{"formula": "amorphous InGaZnO4 of low density (5.53 g/cm³)", "case": "O atom (neighbours Zn at 1.91 Å (which has 4 O), Zn at 2.07 Å (5 O), In at 2.14 Å (4 O), In at 2.23 Å (5 O); 2.37 Å from the defect) at an O vacancy (charge +1; the missing O was bonded to 2 In and 2 Zn; nearest metals In at 1.9 Å, In at 2.2 Å, Zn at 2.4 Å, Zn at 3.1 Å and Zn at 3.6 Å)", "xc": "r²SCAN", "remark": "not checked against measurements; a learned potential made the glass; this form is never the stable one in HSE06", "isotropic ¹⁷O hyperfine coupling [MHz]": -57.9, "principal ¹⁷O hyperfine value (smallest in size) [MHz]": -49.1, "principal ¹⁷O hyperfine value (middle in size) [MHz]": -49.9, "principal ¹⁷O hyperfine value (largest in size) [MHz]": -74.6}